Fe3Mn (No. 221) by MEAM (force field) → lowest ω_opt(Γ) (< 0 if imaginary) 129.1 1/cm
TaMo (Cmmm), +3.6% shear strain between [100] and [010] by PBE → lowest ω_opt(Γ) (< 0 if imaginary) 166.3 1/cm
PbSeO3 (P21/m) by LDA → lowest ω_opt(Γ) (< 0 if imaginary) 51.73 1/cm
ordered In0.5Ga0.5As (No. 156), ε_biax = +0.8% in the (0001) plane by GFN1-xTB (tight binding) → lowest ω_opt(Γ) (< 0 if imaginary) 14.09 1/cm
R8 Si, +1% (0001) biaxial strain, out-of-plane dimension fixed by SCC-DFTB (tight binding) → lowest ω_opt(Γ) (< 0 if imaginary) 137.2 1/cm
CrMgO2 (No. 166) by PBEsol (remark: not the ground state) → lowest ω_opt(Γ) (< 0 if imaginary) 270.7 1/cm
Y2ScAlN4 (P4mm) by PET-OMAD-S (machine-learned potential) → lowest ω_opt(Γ) (< 0 if imaginary) -254.0 1/cm
AlGaNP (No. 156), uniaxial ε_[11-20] = +2.4%, ε⊥ = 0 by PBEsol → lowest ω_opt(Γ) (< 0 if imaginary) 109.3 1/cm
TiW (Pm-3m), +1% biaxial strain in the (001) plane, other dimensions held by PBEsol → lowest ω_opt(Γ) (< 0 if imaginary) 236.7 1/cm
Co6Fe (No. 63) by SevenNet-l3i5 (machine-learned potential) → lowest ω_opt(Γ) (< 0 if imaginary) -46.87 1/cm
rhombohedral TiBaO3 by PBEsol → lowest ω_opt(Γ) (< 0 if imaginary) 171.2 1/cm, relative permittivity εr (electronic contribution, averaged over directions) 5.981, static refractive index n(0) averaged over directions 2.446, double refraction (ne − no) -0.099; vs experimental value: TiBaO3 (P4mm): electronic permittivity 5.8 (square of refractive index), size of the birefringence 0.097 (single crystal, at 450 nm); TiBaO3 (perovskite): refractive index 2.4 (single crystal, n0)
ZnCaO2 (No. 115), +1.5% (001) biaxial strain, out-of-plane dimension fixed by MACE-MPA-0+D3(BJ) (machine-learned potential) → lowest ω_opt(Γ) (< 0 if imaginary) 164.5 1/cm
GaZnPS (No. 160) by PBEsol → lowest ω_opt(Γ) (< 0 if imaginary) 70.13 1/cm
VPd3 (Pm-3m) by PBE (remark: not the ground state) → lowest ω_opt(Γ) (< 0 if imaginary) 131.5 1/cm
layered α-AlLiO2 by LDA → lowest ω_opt(Γ) (< 0 if imaginary) 266.1 1/cm, relative permittivity εr (electronic contribution, averaged over directions) 3.084, static refractive index n(0) averaged over directions 1.756, double refraction (ne − no) -0.049; vs experimental value: AlLiO2 (phase not stated): refractive index 1.6038 (at 589 nm, least principal value)
Al2O3 (No. 160), uniaxial ε_[0001] = +2.4%, ε⊥ = 0 by rigid-ion Morse (force field) → lowest ω_opt(Γ) (< 0 if imaginary) 137.2 1/cm
PbGe2Se3 (No. 71) by MACE-MPA-0 (machine-learned potential) → lowest ω_opt(Γ) (< 0 if imaginary) -90.45 1/cm
SnTiPb2O6 (No. 25) by MACE-MPA-0 (machine-learned potential) → lowest ω_opt(Γ) (< 0 if imaginary) -41.34 1/cm
Bi2Pd2Ba (No. 123) by PET-OMat-S (machine-learned potential) → lowest ω_opt(Γ) (< 0 if imaginary) 11.91 1/cm
IrAl3 (No. 194) by PET-OMAD-S (machine-learned potential) → lowest ω_opt(Γ) (< 0 if imaginary) 123.5 1/cm
WMo3S8 (P-6m2), +2% biaxial strain in the (0001) plane by PBE+D3(BJ) → lowest ω_opt(Γ) (< 0 if imaginary) 21.36 1/cm, relative permittivity εr (electronic contribution, averaged over directions) 12.81, static refractive index n(0) averaged over directions 3.579
TiS2, ultrathin sheet, in the unit cell of TiSe2 by PET-OMat-S (machine-learned potential) → lowest ω_opt(Γ) (< 0 if imaginary) -64.15 1/cm
In3Ga2P5 (R3m) by SevenNet-0 (machine-learned potential) → lowest ω_opt(Γ) (< 0 if imaginary) 40.80 1/cm
NiPtSi (No. 216) by PBE → lowest ω_opt(Γ) (< 0 if imaginary) 173.3 1/cm
YSiGeNbSe8 (No. 119) by MACE-MPA-0 (machine-learned potential) → lowest ω_opt(Γ) (< 0 if imaginary) -44.09 1/cm
Ca2NF (No. 164) by LAK → lowest ω_opt(Γ) (< 0 if imaginary) -36.57 1/cm
ZnCdMg6S8 (No. 65) by MACE-MPA-0 (machine-learned potential) → lowest ω_opt(Γ) (< 0 if imaginary) 54.37 1/cm
LiPt3 (No. 221) by PBEsol → lowest ω_opt(Γ) (< 0 if imaginary) 120.3 1/cm
Ni2Si (No. 225) by SevenNet-l3i5 (machine-learned potential) → lowest ω_opt(Γ) (< 0 if imaginary) 209.6 1/cm
ordered Ga0.5In0.5Sb (No. 156) by LDA → lowest ω_opt(Γ) (< 0 if imaginary) 32.26 1/cm
L10 PdPt, -1.5% (001) biaxial strain, out-of-plane dimension fixed by vdW-DF-C09 → lowest ω_opt(Γ) (< 0 if imaginary) 152.2 1/cm
Bi5AsSe4Te5 (No. 156) by SevenNet-0+D3(BJ) (machine-learned potential) → lowest ω_opt(Γ) (< 0 if imaginary) -40.95 1/cm